Q: What does optB88-vdW give for trigonal HfSnSSe3 [P3m1] (at 1.5 GPa)?
A: The computed lowest direct bandgap is 0.896 eV.

Q: What does HSE06 give for rhombohedral sodium lutetium chloride (Na3LuCl6) [R3]?
A: The computed lowest direct bandgap is 6.802 eV.

Task: estimate the DD-r²SCANH result for monoclinic calcium aluminum gallium telluride (Ca2Al3GaTe8) [Pm].
Answer: computed lowest direct bandgap 2.256 eV

Task: estimate the RS-DDH result for rhombohedral lithium tin iodide (Li2SnI6) [R-3].
Answer: computed lowest direct bandgap 2.461 eV

Q: What does HSE06+D3(BJ) give for As4Se3Te3 [Cm] (-3% biaxial strain in the (100) plane, other dimensions held)?
A: The computed lowest direct bandgap is 0.728 eV.

Q: What does PBEsol give for trigonal yttrium aluminum nitride (Y2AlN3) [P-3m1]?
A: The computed lowest direct bandgap is 1.372 eV.

Task: estimate the LDA result for CuSiAsS [R3m] (remark: doubtful: the gap is so narrow that the bands may be crossed or inverted).
Answer: computed lowest direct bandgap 0.380 eV

Task: estimate the HISS result for stannite Cu2ZnSiS4 [I-42m].
Answer: computed lowest direct bandgap 3.122 eV
In experiments on Cu2ZnSiS4 (wurtz-stannite, Pmn21), the smallest direct gap is 3.32 eV (300 K).